Computed values

According to DFT (r2SCAN), Mg2TlGa (F-43m) (remark: doubtful) has a mean Fermi velocity ⟨vF⟩ of 9.863 10⁵ m/s.
At the AM05 level, fcc tantalum (remark: doubtful: the cell is unstable against strain in DFT) shows a single-crystal elastic constant C11 of 107.8 GPa, a single-crystal elastic constant C12 of 248.4 GPa and a single-crystal elastic constant C44 of 58.17 GPa.
At the DFT (LDA) level, Fe2CoMn (R3m) (on the lattice of Fe2CoPt) shows a density of states N(E) averaged over approximately EF ± 0.2 eV of 1.564 states/eV per atom, a mean Fermi velocity ⟨vF⟩ of 1.998 10⁵ m/s, a spin polarisation of the electronic states near the Fermi level of 2.92 % and a largest single-site spin moment (m_max) of 2.583 μ_B.
At the DFT (LDA) level, Ag4CuAl5 (P-6m2) (strained +2.25% in shear between [11-20] and [0001]) shows a density of states N(E) averaged over approximately EF ± 0.2 eV of 0.265 states/eV per atom, an E_strained − E_unstrained of 1.049 meV atom⁻¹ and a tangential stress of 0.934 GPa.